Computed values

compound & system & functional & remark & log10 of the desorption rate constant in s⁻¹ (200 °C) & log10 of the desorption rate constant in s⁻¹ (300 °C) & log10 of the desorption rate constant in s⁻¹ (400 °C) \\
\hline
Si-terminated C49-TiSi$_2$(021) slab (cell edges a < c < b) with adsorbed CH$_3$NH$_2$ & - & detailed balance with unit sticking on optB88-vdW//rev-vdW-DF2 & the same calculation in rev-vdW-DF2 missed its lab check on binding energies & 6.7 & 8.3 & 9.4 \\
adsorbed CH$_2$CCH$_2$ on Ru(10$\bar{1}$1) & - & detailed balance with unit sticking on r2SCAN+rVV10//rev-vdW-DF2 & the same calculation in rev-vdW-DF2 missed its lab check on binding energies & -17.3 & -11.1 & -6.9 \\
Mo(110) with adsorbed cyclo-CH$_2$CH$_2$CH$_2$CHCH & - & detailed balance with unit sticking on optB88-vdW//rev-vdW-DF2 & the same calculation in rev-vdW-DF2 missed its lab check on binding energies & -0.7 & 2.5 & 4.8 \\
adsorbed WO$_2$Br on W(110) & - & detailed balance with unit sticking on rev-vdW-DF2 & this method missed its lab check on binding energies & -37.5 & -27.7 & -20.9 \\
MoI3 adsorbed on Si-terminated tetragonal MoSi2(112) & - & detailed balance with unit sticking on rev-vdW-DF2 & this method missed its lab check on binding energies & -39.8 & -29.6 & -22.5 \\
cyclo[C(CH2CH3)(SiCl3)CHCHCHCH] adsorbed on Ru/Si-terminated CsCl-type RuSi(110) & - & detailed balance with unit sticking on rev-vdW-DF2 & this method missed its lab check on binding energies & 9.2 & 10.9 & 12.1 \\
Ni(tmeda)Cl2 adsorbed on Ni/Si-terminated NiSi(111) & tmeda: tetramethylethylenediamine & detailed balance with unit sticking on RPBE//rev-vdW-DF2 & the same calculation in rev-vdW-DF2 missed its lab check on binding energies; may be bound too weakly, as this method favours another spin & 12.4 & 13.2 & 13.7 \\
H2O adsorbed on Ir(111) & - & detailed balance with unit sticking on optB88-vdW//rev-vdW-DF2 & the same calculation in rev-vdW-DF2 missed its lab check on binding energies & 10.1 & 10.9 & 11.4 \\
CH$_3$C(CH$_2$)OH* on Co/Si-terminated CoSi$_2$(110) & - & detailed balance with unit sticking on optB88-vdW//rev-vdW-DF2 & the same calculation in rev-vdW-DF2 missed its lab check on binding energies & 4.3 & 6.7 & 8.4 \\
adsorbed C$_6$H$_6$ on Rh(211) & - & detailed balance with unit sticking on optB88-vdW//rev-vdW-DF2 & the same calculation in rev-vdW-DF2 missed its lab check on binding energies & -8.0 & -3.7 & -0.6 \\
SiI$_2$ adspecies on the Si termination of Mo$_3$Si(110) & - & detailed balance with unit sticking on rev-vdW-DF2 & this method missed its lab check on binding energies; some starts fell apart, so it may be short-lived & -13.6 & -8.3 & -4.6 \\
AlCl2F adsorbed on Al/Rh-terminated RhAl(110) & - & detailed balance with unit sticking on optB88-vdW//rev-vdW-DF2 & the same calculation in rev-vdW-DF2 missed its lab check on binding energies; some starts fell apart, so it may be short-lived & -4.2 & -0.5 & 2.0 \\